Computed values

Within r2SCAN+U, TiGeVO6 [Pna21, #33] is found to have a volume of 10 Å³ per atom.
Within HSE06, CuHg2AlTe4 [I-4, #82] is found to have a volume of 31 Å³ per atom.
HfTa3Ge4As4 [P4mm, #99] was studied in r2SCAN, where its volume equals 17 Å³ per atom.
TiFeRhAl [F-43m, #216] was studied in r2SCAN, where its volume equals 13 Å³ per atom.
ScSnSbO6 [P42nm, #102] was studied in r2SCAN, where its volume equals 12 Å³ per atom.
PdGeS [P213, #198] was studied in r2SCAN+rVV10, where its volume equals 17 Å³ per atom.
Within r2SCAN, Pb2Ta2O7 [Cmc21] is found to have a volume of 14 Å³ per atom.
CuTe3 [Im-3m, #229] was studied in r2SCAN+rVV10, where its volume equals 26 Å³ per atom.